Within LAK, Bi₂YS₄Cl [C2/m, #12] (on the lattice of Bi2InS4Cl) is found to have an effective mass of electrons of 0.32 m0. ZnSnAsP [I2₁2₁2₁, #24] (+1.2% uniaxial strain along [100]) was studied in GLLB-SC, where its effective mass of electrons equals 0.05 m0.